NiAl (Pm-3m), randomly placed Sb atoms on Al sites, 11.8 defects per 100 lattice sites, i.e. 24% of the Al sublattice, static lattice, directionally averaged
functional: LDA + Kubo-Greenwood on PBEsol geometries
remark: a cell changed shape, which a film might not allow
residual electrical resistivity: 33.4 μΩ-cm
ρ_res/c (c = defect concentration): 2.8 μΩ cm per % of sites